Computed values

Calculations on a freestanding (101)-oriented monoclinic HfO$_{2}$ (P21/c) thin film with a thickness of 8 cation layers (zero adsorbate coverage) with r2SCAN+rVV10 (remark: not checked against measurements; the k-mesh can miss a band edge) yield an electron affinity (from the bulk band edge, mean of both faces) of 1.75 eV.
With one-shot HSE06 on r2SCAN+rVV10 orbitals and geometries, we obtain for a freestanding (010)-oriented monoclinic ZrO$_{2}$ (P21/c) thin film with a thickness of 6 cation layers (replacement of 3 O by 2 N at an areal density of 1 per 27 Å² on each face) (remark: not checked against measurements; the k-mesh can miss a band edge) an electron affinity (from the bulk band edge, mean of both faces) of 3.50 eV.
With r2SCAN+rVV10, we obtain for a slab model of the tetragonal Hf$_{0.5}$Zr$_{0.5}$O$_{2}$ (110) surface (P42/nmc, free-standing, 6 cation layers) (indices based on a 3.6 × 3.6 × 5.2 Å unit cell, layered Hf/Zr ordering, 1 adsorbed NH$_{3}$ per face, 26 Å² surface cell) (remark: not checked against measurements; it may have no barrier to the lower form; sensitive to the arrangement of H; only metastable; the k-mesh can miss a band edge) an electron affinity (from the bulk band edge, mean of both faces) of 1.90 eV.